Simulation summary

Q: What does SevenNet-0+D3(BJ) (machine-learned potential) give for cassiterite (O2Sn)?
A: The enthalpy of formation is -1.8 eV/atom.
Experiment gives it a formation enthalpy of -577.6 kJ/mol (tetragonal, 298.15 K).

Q: What does PET-OMAD-S (machine-learned potential) give for Ga2AlAs2Sb in I-4m2?
A: The lowest Γ-point phonon frequency excluding acoustic modes (imaginary reported as negative) is 60.86 cm-1.